Calculated properties

Compound & Symmetry & Method & Result \\
\hline
Rb2AgAuI6 & P2_1 & r²SCAN+rVV10 & formation energy -0.76 eV per atom \\
Y2Mo3Si4 & P21/c & r2SCAN & magnetic moment 0.00 μB per atom \\
LaGaGe2 & P-3m1 & r2SCAN & magnetic moment 0.00 μB per atom \\
CaB2C4 & I4/mmm & r2SCAN & volume 7.5 Å³ per atom \\
K2BeZnP2 & P-6m2 & r²SCAN+rVV10 & volume 22.4 Å³ per atom \\
Ca3In2Si3O12 garnet & - & HSE06 & formation energy -2.77 eV per atom \\
HfSiS & P4/nmm & PBE & shear modulus 92 GPa; Young's modulus 224 GPa \\
CaTcO4 & I4_1/a & r2SCAN & volume 12.9 Å³ per atom \\
Na3Cr4O12 & R3 & r²SCAN+U & magnetic moment 0.16 μB per atom \\
Si4P3H7 & P31m & r2SCAN & density 1.12 g/cm³; cohesive energy 3.29 eV/atom \\
Y2Rh3Ga & R-3m & r2SCAN & shear modulus 51.4 GPa; Young's modulus 137 GPa \\
CsInF4 & P4/mmm & PBE & magnetic moment 0.00 μB per atom \\